{"compound": "Ba2ScTeO6", "space_group": "Fm-3m", "method": "r²SCAN", "spectral reflectance R(λ) at 450 nm [%]": 14, "spectral reflectance R(λ) at 550 nm [%]": 11, "spectral reflectance R(λ) at 633 nm [%]": 9, "spectral reflectance R(λ) at 650 nm [%]": 9}
{"compound": "ScPdAu intermetallic", "space_group": "Cmcm", "method": "r²SCAN", "spectral reflectance R(λ) at 450 nm [%]": 45, "spectral reflectance R(λ) at 550 nm [%]": 39, "spectral reflectance R(λ) at 633 nm [%]": 47, "spectral reflectance R(λ) at 650 nm [%]": 50}